[DFT-PBEsol] WC-type WN: Debye temperature from elastic wave velocities = 513.5 K
[DFT-HSE06] Al4PAs2Sb (P-42m): electron effective mass m* = 0.22 mₑ